First-principles data

Crystal  Space group  Method  Average bond length from Ge to its 4 closest atoms [Å]  Average bond length from Si to its 4 closest atoms [Å]
Ru2Ni2Sr2Si3Ge  C2  r2SCAN  2.417  2.327